At the DFT-r2SCAN level, a (0 0 1) slab of tetragonal Tl2CoF4 (I4/mmm, tetragonal) shows a valence band maximum below the vacuum level of 4.1 eV.
According to DFT-r2SCAN, a (1 1 2) slab of tetragonal ordered Sr0.5Ca0.5Pb3 (P4/mmm, tetragonal) has a surface energy of 0.5 J/m².